DFT results

monoclinic HfO$_{2}$, C at the O position next to S at the O position
functional: HSE06 hybrid DFT
remark: C_O–S_O(+4) may not be converged; a level of C_O–S_O may be missing
metastable transition level above valence band (+5/+4): 1.63 eV
metastable transition level below conduction band (+5/+4): 4.06 eV
metastable transition level above valence band (+4/+3): 2.86 eV
metastable transition level below conduction band (+4/+3): 2.83 eV